DFT results

formula & space group & method & remark & enthalpy of mixing ΔH_mix from the Cm end members In₈P₃Sb₅ and In₈As₃Sb₅ [meV per atom] \\
\hline
In8AsP2Sb5 & Cm & PBEsol & - & 0.128 \\
As2 In8 P1 Sb5 & Cm & HSEsol & doubtful: it includes the strain energy of another functional's geometry & 0.421 \\